InGaZnO4 (IGZO) in P2/m, vacancy–H complex (V(Ga)–H(i)), ordered-cation model, N↑ − N↓ equivalent to 0 μB at q = 0 and 1 μB at q = -1, q = 0 not in its lowest-energy configuration but a metastable one / DD-r2SCAN (remark: one charge is never the lowest (negative U); a lower electronic state was found) / acceptor ionization energy (0/−): 0.02 eV / acceptor level (0/−) below Ec: 4.07 eV